Compound	Symmetry	Case	Theory	Magnetic-ion contribution to the states at the poorer edge of the DMFT gap (0 if there is no gap or a wide band sets it) [%]
vanadium ruthenium arsenide VRuAs	Pnma	double counting: fixed, kelvin: 600	PBEsol+DMFT at 600 K with a fixed double counting	0.0
strontium cobalt nitride Sr$_2$CoN$_2$	I4/mmm	double counting: following, kelvin: 1200	PBEsol+DMFT at 1200 K	57
Nb$_5$Ga$_3$ intermetallic	I4/mcm	double counting: fixed, kelvin: 600	PBEsol+DMFT at 600 K with a fixed double counting	0.0
calcium copper iridium oxide CaCu$_3$Ir$_4$O$_{12}$	Im$\bar{3}$	double counting: following, kelvin: 600	PBEsol+DMFT at 600 K	0.0